Computed values

lanthanum aluminium oxide (Imma), Sn substitutional on Al, 1 in 8 by r2SCAN -> ΔE_sub 7.6 eV
SrAuSi3 (I4mm), Cd substitutional on Au, under +0.75% of biaxial strain in the (001) plane (on the ordered crystal's own axes), 1 in 9 by MACE-MPA-0 (machine-learned potential) -> ΔE_sub 1.5 eV
tungsten monophosphide (P-6m2), S substitutional on P, 1 in 18 by r2SCAN (remark: doubtful: it includes the strain energy of another functional's geometry) -> ΔE_sub 0.9 eV
ordered InSb0.25P0.75 (P-43m), S substitutional on P, 1 in 12 by PET-OMat-S (machine-learned potential) -> ΔE_sub -0.5 eV
delta′-dititanium nitride, B substitutional on N, 1 in 10 by PBEsol -> ΔE_sub 3.8 eV
paraelectric antimony sulphoiodide, Ge substitutional on Sb, 1 in 8 by r²SCAN+D3(BJ) -> ΔE_sub 0.9 eV
B2 ruthenium monoaluminide (Pm-3m), vanadium substitutional on Al, 1 in 16 by r2SCAN -> ΔE_sub -0.1 eV
ditantalum pentoxide (Cmmm), Zr substitutional on Ta, 1 in 8 by PBEsol -> ΔE_sub 0.8 eV
VMoN2 (P-3m1), O substitutional on N, 1 in 18 by r2SCAN (remark: doubtful: it includes the strain energy of another functional's geometry) -> ΔE_sub -1.4 eV
tellurium-I, Bi substitutional, 1 in 27 by PBE+D4 (remark: doubtful: it includes the strain energy of another functional's geometry) -> ΔE_sub -0.2 eV
ScInAl2O6 (R3), Cd substitutional on Al (site 1 of 2), 1 in 8 by MACE-MPA-0 (machine-learned potential) -> ΔE_sub 6.2 eV
HfZrS4 (P2/m), Sb substituting for Hf, 1 in 4 by PBE+D3(BJ) -> ΔE_sub 4.7 eV
Pt6ZnSn (P4/mmm), Al substitutional on Zn, 1 in 4 by PBEsol (remark: doubtful: it includes the strain energy of another functional's geometry) -> ΔE_sub -1.4 eV
Pb2SnI6 (P3m1), Al substituting for Pb (site 2 of 2), 1 in 8 by MACE-MPA-0 (machine-learned potential) (remark: doubtful: it includes the strain energy of another functional's geometry) -> ΔE_sub 0.9 eV
TaNbO5 (Pm), W substitutional on Nb, 1 in 4 by PET-MAD-S 1.6 (machine-learned potential) -> ΔE_sub 2.1 eV
Ge6STe5 (P1), C substitutional on Ge (site 4 of 6), 1 in 12 by PET-OMat-S (machine-learned potential) -> ΔE_sub 4.1 eV